Calculated properties

At the HSE06 level, Ta3MoN2 in P3m1 (-3% biaxial strain in the (0001) plane) shows an average volume per atom of 13 Å3/atom.